r2SCAN+rVV10 predicts that a top Hf atom (originally bonded to 6 F) carrying 2 Br (the surface has 2 F fewer) on HfF4 in amorphous form (simulation cell with a 1.39 nm² cross-section parallel to the surface) (remark: one site of one small amorphous model) has a QTAIM charge of the Hf atom of 2.64 e, an overall QTAIM (Bader) charge of the ligands of -1.09 e, an outward displacement of the Hf atom of 0.03 Å, a d_min(Hf–surface) of 2.06 Å and a remaining back-bond count of the Hf atom to the surface of 4.

r2SCAN+rVV10 gives a top Hf atom (originally bonded to already come out onto the surface, 6.3 Å from its site, and has 6 F) carrying 1 NMe2 (the surface has 1 F fewer) on fluorinated m-HfO2(-111) with 18.3 F/nm² (rebuilt surface structure, A_cell = 1.31 nm²) (remark: the surface has many rebuilt forms, and lower ones may exist; the surface is metastable, as it has a lower form) a QTAIM charge of the Hf atom of 2.72 e, an overall QTAIM (Bader) charge of the ligands of -0.48 e, an outward displacement of the Hf atom of 0.02 Å, a d_min(Hf–surface) of 2.20 Å and a remaining back-bond count of the Hf atom to the surface of 3.

DFT-r2SCAN predicts that a Hf-for-Ga substitution in zinc blende GaP (F-43m) has a QTAIM charge of the Hf atom with the defect in the +1 charge state of 1.93 e and a QTAIM charge of the Hf atom with the defect in the -1 charge state of 1.57 e.

r2SCAN+rVV10 predicts that a Hf-for-Mo substitution in 3R-MoS2 (R3m) has a QTAIM charge of the Hf atom with the defect in the -1 charge state of 1.94 e and a QTAIM charge of the Hf atom with the defect in the -2 charge state of 1.92 e.

r2SCAN+rVV10 gives Hf on Bi's site in BiSbTe3 (P2/m) (an ordered alloy) a QTAIM charge of the Hf atom with the defect in the +1 charge state of 1.83 e.

r2SCAN+rVV10 predicts that a top Hf atom (originally bonded to 6 F) carrying 3 OCH3 (the surface has 3 F fewer) on (100)-oriented HfF4 surface (simulation cell with a 1.52 nm² cross-section parallel to the surface) (remark: a state may be metastable) has a QTAIM charge of the Hf atom of 2.78 e, an overall QTAIM (Bader) charge of the ligands of -1.83 e, an outward displacement of the Hf atom of 0.05 Å, a d_min(Hf–surface) of 2.07 Å and a remaining back-bond count of the Hf atom to the surface of 3.

r2SCAN+rVV10 predicts that a Hf-for-B substitution in h-BN (P6_3/mmc) has a QTAIM charge of the Hf atom with the defect in the +1 charge state of 2.33 e, a QTAIM charge of the Hf atom with the defect in the 0 charge state of 2.16 e and a QTAIM charge of the Hf atom with the defect in the -1 charge state of 2.00 e.

r2SCAN+rVV10 gives a top Hf atom (originally bonded to 5 O) carrying 2 HCOO (the surface has 2 H on its O atoms) on uncovered amorphous HfO2 surface (simulation cell with a 1.19 nm² cross-section parallel to the surface) (remark: a state may be metastable; one patch of a glass that a learned potential made) a QTAIM charge of the Hf atom of 2.75 e, an overall QTAIM (Bader) charge of the ligands of -1.49 e, an outward displacement of the Hf atom of 0.29 Å, a d_min(Hf–surface) of 1.94 Å and a remaining back-bond count of the Hf atom to the surface of 5.

DFT-r2SCAN predicts that a Hf-for-Zr substitution in ZrO2 (Pca2_1) has a QTAIM charge of the Hf atom with the defect in the +2 charge state of 2.71 e and a QTAIM charge of the Hf atom with the defect in the 0 charge state of 2.73 e.

DFT-r2SCAN predicts that a Hf-for-Cu substitution in Cu2O (Pn-3m) has a QTAIM charge of the Hf atom with the defect in the +3 charge state of 2.44 e and a QTAIM charge of the Hf atom with the defect in the +1 charge state of 2.41 e.

DFT-r2SCAN gives Hf on Ga's site in alpha-Ga2O3 (R-3c) a QTAIM charge of the Hf atom with the defect in the +1 charge state of 2.71 e.

DFT-r2SCAN predicts that a Hf-for-Ba substitution in rhombohedral BaTiO3 has a QTAIM charge of the Hf atom with the defect in the +2 charge state of 2.64 e.